Calculated properties

Calculations on Na2CdS2 (P3m1) with r2SCAN+rVV10 yield a D_calc of 3.39 g/cm³, an energy above the lowest-energy combination of other phases of 38 meV atom⁻¹ and an atomization energy per atom of 3.02 eV/atom. With r2SCAN+rVV10, we obtain for O9 S2 Zn3 (#11) a D_calc of 3.98 g/cm³, an energy above the lowest-energy combination of other phases of 17 meV atom⁻¹ and an atomization energy per atom of 4.24 eV/atom. With r2SCAN+rVV10, we obtain for Se1 Sn1 Y2 (#141) a D_calc of 5.78 g/cm³, an energy above the lowest-energy combination of other phases of 2 meV atom⁻¹, an atomization energy per atom of 5.22 eV/atom and a DOS at the Fermi level of 0.17 per eV per atom. Calculations on NaFeW2O8 (P2/c) with r2SCAN+U yield a D_calc of 6.76 g/cm³ and an energy above the lowest-energy combination of other phases of -15 meV atom⁻¹. With DFT-r2SCAN, we obtain for SrMn3Al9 (C2/m) a D_calc of 3.81 g/cm³, an energy above the lowest-energy combination of other phases of 31 meV atom⁻¹, an atomization energy per atom of 3.61 eV/atom and a DOS at the Fermi level of 0.38 per eV per atom. Calculations on Ga2 O5 Ti1 (#62) with DFT-r2SCAN yield a D_calc of 5.40 g/cm³, an energy above the lowest-energy combination of other phases of 178 meV atom⁻¹ and an atomization energy per atom of 5.44 eV/atom. With r2SCAN+U, we obtain for H2 O6 P2 Rb1 V1 (#36) a D_calc of 3.11 g/cm³ and an energy above the lowest-energy combination of other phases of -20 meV atom⁻¹. Calculations on Cd1 Pd1 (#123) with r2SCAN+rVV10 yield a D_calc of 10.90 g/cm³, an energy above the lowest-energy combination of other phases of -59 meV atom⁻¹, an atomization energy per atom of 3.34 eV/atom and a DOS at the Fermi level of 0.23 per eV per atom. Calculations on Sc1 Te5 (#2) with DFT-r2SCAN yield a D_calc of 5.37 g/cm³, an energy above the lowest-energy combination of other phases of 117 meV atom⁻¹ and an atomization energy per atom of 3.05 eV/atom. Calculations on wollastonite (CaSiO3) (#2) with DFT-r2SCAN yield a D_calc of 2.91 g/cm³, an energy above the lowest-energy combination of other phases of -28 meV atom⁻¹ and an atomization energy per atom of 6.33 eV/atom. In the lab, it shows a density of 2.905 g/cm³ (wollastonite, triclinic). Calculations on Ag2 Cd1 Ge1 O4 (#31) with DFT-r2SCAN yield a D_calc of 6.50 g/cm³, an energy above the lowest-energy combination of other phases of 47 meV atom⁻¹ and an atomization energy per atom of 3.80 eV/atom. With r2SCAN+rVV10, we obtain for KDyCdTe3 (Cmcm) a D_calc of 5.74 g/cm³ and an energy above the lowest-energy combination of other phases of 23 meV atom⁻¹. With DFT-r2SCAN, we obtain for O10 Sn4 Ti1 (#2) a D_calc of 6.43 g/cm³, an energy above the lowest-energy combination of other phases of 21 meV atom⁻¹ and an atomization energy per atom of 5.21 eV/atom. With DFT-r2SCAN, we obtain for Al3 Pd2 Y5 (#63) a D_calc of 5.07 g/cm³, an energy above the lowest-energy combination of other phases of 62 meV atom⁻¹, an atomization energy per atom of 4.56 eV/atom and a DOS at the Fermi level of 0.65 per eV per atom. With r2SCAN+rVV10, we obtain for Al2 Pd5 Zn1 (#55) a D_calc of 9.61 g/cm³, an energy above the lowest-energy combination of other phases of 20 meV atom⁻¹, an atomization energy per atom of 4.67 eV/atom and a DOS at the Fermi level of 0.21 per eV per atom. Calculations on F6 Pd1 Zn1 (#148) with rev-vdW-DF2 yield a D_calc of 4.87 g/cm³ and an energy above the lowest-energy combination of other phases of -70 meV atom⁻¹. Measurements on F6 Pd1 Zn1 (R-3) find a density of 4.9 g/cm³ (LiSbF6 type, X-ray). Calculations on Ag2 Al1 Ga1 Te4 (#82) with DFT-r2SCAN yield a D_calc of 5.56 g/cm³, an energy above the lowest-energy combination of other phases of 1 meV atom⁻¹ and an atomization energy per atom of 3.04 eV/atom. With r2SCAN+rVV10, we obtain for AgCdInSe3 (Cm) a D_calc of 5.67 g/cm³, an energy above the lowest-energy combination of other phases of 14 meV atom⁻¹ and an atomization energy per atom of 3.10 eV/atom. With DFT-r2SCAN, we obtain for 2H-NbSe2 a D_calc of 5.91 g/cm³, an energy above the lowest-energy combination of other phases of -57 meV atom⁻¹, an atomization energy per atom of 4.84 eV/atom and a DOS at the Fermi level of 0.29 per eV per atom. Measurements on it find a density of 6.3 g/cm³ (hexagonal, 298 K). With DFT-r2SCAN, we obtain for Au1 Ga3 Nd1 (#107) a D_calc of 9.18 g/cm³, an energy above the lowest-energy combination of other phases of -27 meV atom⁻¹ and a DOS at the Fermi level of 0.22 per eV per atom. With DFT-r2SCAN, we obtain for Cu2ZnGeTeSe3 (Cm) a D_calc of 5.67 g/cm³, an energy above the lowest-energy combination of other phases of 29 meV atom⁻¹ and an atomization energy per atom of 3.24 eV/atom. With rev-vdW-DF2, we obtain for S5 Zr1 (#63) a D_calc of 3.13 g/cm³, an energy above the lowest-energy combination of other phases of 133 meV atom⁻¹ and a DOS at the Fermi level of 0.01 per eV per atom. Calculations on NaCl-type MgTe with DFT-r2SCAN yield a D_calc of 4.79 g/cm³ and an atomization energy per atom of 2.98 eV/atom. In the lab, MgTe (phase not stated) shows a density of 3.86 g/cm³ (hexagonal) and a cohesive energy of 2.86 eV per atom (heats of formation). With DFT-r2SCAN, we obtain for Bi1 O5 Sb1 (#19) a D_calc of 6.38 g/cm³, an energy above the lowest-energy combination of other phases of 283 meV atom⁻¹ and an atomization energy per atom of 3.74 eV/atom.